compound & system & functional & remark & adsorption-induced change in the spin magnetic moment of the ferromagnetic slab [μB per molecule] \\
\hline
adsorbate-free Ni(111) surface & ordered monolayer of the amine C6H7N (R-NH2 → RNH2*, R = phenyl), 3.21 molecules per nm², 1 per cell & rev-vdW-DF2 & not checked against measurements; uncertain by about 0.2 μB & -0.2 \\